Calculated properties

At the r2SCAN with half a core hole level, an O atom (neighbours Ga at 1.85 Å (which has 4 O), Zn at 1.94 Å (4 O), Zn at 1.99 Å (5 O)) in amorphous In-Ga-Zn-O (In:Ga:Zn = 5:1:6) (pristine structure from quench run 2, 1 eV line broadening, absolute energy scale set by the measured peak of ZnO) (remark: such values missed their lab check; a learned potential made the glass) shows a leading-edge position of the O K-edge XAS at σ_abs = 0.25 Mb of 532.32 eV, a spectral centroid E_c of the oxygen K-edge absorption in the range 528 to 548 eV of 538.62 eV, an O K-edge XAS peak position (1st of 2 peaks) of 535.0 eV and a position of the 2nd of 2 oxygen K-edge absorption peaks of 539.1 eV. At the DFT (LDA) level, wurtzite AlN with Ca on 16.7% of the cation sites and Zr on 16.7% of the cation sites ((0001) film at +3% biaxial strain, one quasi-random Al32Ca8Zr8N48 cell) (remark: the same calculation in r2SCAN+rVV10 missed its lab check) shows a thickness coupling coefficient kt² of 30.3 %. At the transition-state theory on rev-vdW-DF2//r2SCAN+rVV10 level, the reaction HfCp(NMe2)3 → C11H22HfN3* + H* (by C-H scission; HfCp(NMe2)3 = (cyclopentadienyl)tris(dimethylamido)hafnium) at a full inhibitor layer of ethanol (bound by EtOH → C2H5O* + ½ H2; 4.7 per nm²) on bare Cu(111) (1.48 nm² cell, gas at 10 Pa) (remark: not checked against measurements; the inhibitors move aside, over an unknown barrier; with estimated vibrations) shows an activation energy for reaction out of the adsorbed state from the Arrhenius equation at 250 °C of 1.13 eV, a log10 k_fwd (k_fwd in s⁻¹, adsorbed reactant) at 250 °C of 1.8 and a log10 of the reactive sticking coefficient at 250 °C of -14.3. According to PBE0-D3(BJ), the gas-phase reaction AlH2(NEtMe) → AlH(NEtMe) + H has an Al-H bond length to the leaving ligand in the reactant of 1.583 angstrom, a sum of Wiberg-Mayer bond orders to the leaving ligand of 0.92, an inverse compliance constant of the breaking bond of 212 N/m, a QTAIM charge of the leaving ligand in the reactant of -0.74 e and a vertical electronic dissociation energy (unrelaxed fragments) of 353 kJ/mol. At the hybrid DFT (HSE06) level, the Cu(Si) defect in Si2N2O (Cmc2_1) (charge 0, spin 3/2, about C1 symmetry, nucleus: Si with 1 O at 1.62 Å and 3 N at 1.71 to 1.73 Å, 3.16 Å from the atom with the most spin) (remark: the isotropic part lacks core polarization) shows a Fermi-contact hyperfine coupling a for silicon-29 of 6.92 MHz and a silicon-29 dipolar hyperfine coupling constant (A∥ − A_iso)/2 of -0.34 MHz. According to ωB97M-V//ωB97X-D3(BJ), the gas-phase dissociative electron attachment e⁻ + GeH2(NMe2)2 → GeH2(NMe2)⁻ + NMe2 (remark: not checked against measurements) has a thermochemical threshold E_th(0 K) of 1.41 eV. According to CCSD(T)//ωB97X-D3(BJ), NbCl2⁺ formation from gas-phase NbOCl2 (e⁻ + NbOCl2 → NbCl2⁺ + O + 2e⁻) (remark: not checked against measurements; some of this molecule's thresholds have a large triples correction) has a thermochemical threshold E_th(0 K) of 15.58 eV. At the hybrid DFT (HSE06) level, wurtzite Ga0.75Sc0.25N with Gd on 16.7% of the cation sites (stress-free, one quasi-random Ga28Sc12Gd8N48 cell, single domain) (remark: the same calculation in r2SCAN+rVV10 missed its lab check) shows a piezoelectric coefficient d33 of 19.2 pm/V, a piezoelectric coefficient d31 of -7.5 pm/V, a piezoelectric coefficient d15 of -3.7 pm/V and a d33,f piezo coefficient of a clamped thin film (c-axis direction) of 10.26 pm/V.